First-principles data

| Compound | Space group | Theory | Remark | Magnetic moment [μB/atom] |
|---|---|---|---|---|
| Al4Y3 | Immm | DFT-PBEsol | the magnetic order is undecided | 0.09 |